ωB97M-V//r²SCAN+rVV10 predicts that the ligand transfer F* + AlCl3 → Cl* + AlFCl2, which hands Cl to a top Mg atom (originally bonded to 5 F) on MgF2(110) (1.58 nm² cell) (remark: not checked against measurements) has an energy of the lowest-energy bound state located relative to the separated reactants of -2.69 eV.
r²SCAN+rVV10 gives the ligand transfer F* + SiCl2(CH3)2 → Cl* + SiFCl(CH3)2, which hands Cl to a top Pb atom (originally bonded to 7 F) on (111)-oriented β-PbF₂ surface (in-plane supercell area: 1.35 nm2) (remark: not checked against measurements) an energy of the lowest-energy bound state located relative to the separated reactants of -1.58 eV.
HSE06-D3(BJ)//r²SCAN+rVV10 predicts that the ligand transfer F* + BBr3 → Br* + BFBr2, which hands Br to the added Al atom (originally bonded to 5 F) on α-AlF₃(011̄2) with one extra AlF₃ formula unit (in-plane supercell area: 1.92 nm2) (remark: not checked against measurements) has an energy of the lowest-energy bound state located relative to the separated reactants of -1.47 eV and a reaction energy from the most strongly bound state found to the separated products of 1.09 eV.
HSE06-D3(BJ)//r²SCAN+rVV10 gives the ligand transfer F* + Ga(CH3)3 → CH3* + GaF(CH3)2, which hands CH3 to a top Hf atom (originally bonded to 6 F) on amorphous form of HfF₄ (in-plane supercell area: 1.39 nm2) (remark: not checked against measurements; one site of one small amorphous model) an energy of the lowest-energy bound state located relative to the separated reactants of -0.99 eV and a reaction energy from the most strongly bound state found to the separated products of 1.90 eV.
rev-vdW-DF2//r²SCAN+rVV10 predicts that the ligand transfer F* + SiCl(CH3)3 → Cl* + SiF(CH3)3, which hands Cl to a top Al atom (originally bonded to 2 O and 2 F) on amorphous Al2O3 with 7.2 F per nm² (1.11 nm² cell) (remark: not checked against measurements; one patch of a glass that a learned potential made; the surface is metastable, as it has a lower form) has an energy of the lowest-energy bound state located relative to the separated reactants of -1.22 eV and a reaction energy from the most strongly bound state found to the separated products of 1.11 eV.
rev-vdW-DF2//r²SCAN+rVV10 gives the ligand transfer F* + BCl3 → Cl* + BFCl2, which hands Cl to a top Y atom (originally bonded to 8 F) on (010) facet of YF₃ (in-plane supercell area: 1.66 nm2) (remark: not checked against measurements) an energy of the lowest-energy bound state located relative to the separated reactants of -1.19 eV and a reaction energy from the most strongly bound state found to the separated products of 0.80 eV.
ωB97M-V//r²SCAN+rVV10 predicts that the ligand transfer F* + SiCl4 → Cl* + SiFCl3, which hands Cl to a top Ga atom (originally bonded to 3 F and 2 O) on fluorinated β-Ga2O3(010), with 11.6 F per nm² (1.37 nm² cell) (remark: not checked against measurements; the surface is metastable, as it has a lower form) has an energy of the lowest-energy bound state located relative to the separated reactants of -1.68 eV.
r²SCAN+rVV10 gives the ligand transfer F* + Al(CH3)3 → CH3* + AlF(CH3)2, which hands CH3 to a top Zr atom (originally bonded to 6 F) on (100)-oriented β-ZrF₄ surface (in-plane supercell area: 1.54 nm2) (remark: not checked against measurements) an energy of the lowest-energy bound state located relative to the separated reactants of -1.87 eV and a reaction energy from the most strongly bound state found to the separated products of 2.11 eV.